| formula | symmetry | theory | result |
|---|---|---|---|
| trigonal La1 O6 Sb1 Ti1 | P312, #149 | DFT-PBE | calculated minimum direct energy gap 3.02 eV |
| ScAsO4 | P2/c | DFT-PBE | incompressibility 172 GPa |